Task: estimate the GGA-PBEsol result for Hf4ZrN5 (I4/m).
Answer: smallest principal value of the phonon-limited resistivity tensor at 300 K 11.15 μΩ-cm, ratio of the resistivity along the least conductive direction to that along the most conductive 1.18, phonon-limited electrical resistivity at 77 K from the Ziman formula 1.44 μΩ-cm, phonon-limited temperature coefficient of resistivity α (300 K) 0.422 % per K, τ_Drude(300 K) 5.7 fs and plasma frequency (PBEsol) 8.29 eV

Q: What does r²SCAN give for monoclinic Ti3Sc2Si4 (P21/c, monoclinic)?
A: The smallest principal value of the phonon-limited resistivity tensor at 300 K is 59.55 μΩ-cm.